trigonal VSiC2 in P3m1, no. 156, point defect B_Si (site 2 of 2), 1 out of 8
functional: r²SCAN
substitution energy E_sub: 1.89 eV

monoclinic intermetallic TiAu4 in C2/m, no. 12, point defect Nb_Ti, 1 out of 6
functional: GGA-PBEsol
remark: doubtful: it includes the strain energy of another functional's geometry
substitution energy E_sub: 1.38 eV

sudburyite (PdSb), point defect Pb_Sb, 1 out of 16
functional: LDA
remark: doubtful
substitution energy E_sub: 0.34 eV

cuprostibite (Cu2Sb), point defect Ni_Cu (12-fold site), doped at 1 in 16, biaxially strained by -1.5% in the (001) plane
functional: r2SCAN+rVV10
remark: doubtful: it includes the strain energy of another functional's geometry
substitution energy E_sub: -0.40 eV

rhombohedral silver indium telluride AgInTe2 in R-3m, no. 166, point defect Mg_In, 1 out of 7
functional: LDA
remark: doubtful: it includes the strain energy of another functional's geometry
substitution energy E_sub: -0.56 eV

rhombohedral Mo3CP2 in R32, no. 155, point defect S_C, 1 out of 4
functional: GGA-PBEsol
substitution energy E_sub: -1.62 eV

hexagonal magnesium yttrium carbide MgY2C2 in P-6m2, no. 187, point defect Ag_Mg, 1 out of 7
functional: r²SCAN
remark: doubtful: it includes the strain energy of another functional's geometry
substitution energy E_sub: 1.46 eV

rhombohedral tantalum niobium carbide TaNb3C3 in R3m, no. 160, Ta-site vanadium, 1 out of 4
functional: AM05
remark: doubtful: it includes the strain energy of another functional's geometry
substitution energy E_sub: 0.40 eV